Computed values

Pr₃Pt₂ (No. 148) by r²SCAN → mass density 9.97 g/cm3, decomposition energy ΔEd (compound minus competing phases) 8 meV per atom, DOS(EF) 0.89 per eV per atom
AgAlI₄ (No. 121) by HSE06+D3 → E_form -0.60 eV/atom
CaHPO4 (P21) by GGA-PBEsol → mass density 3.01 g/cm3 [measured: CaHPO4 (P-1): density 2.89 g/cm³]
(112) Ti₂TaNb surface (No. 71) by r²SCAN+rVV10 → electron work function 4.48 eV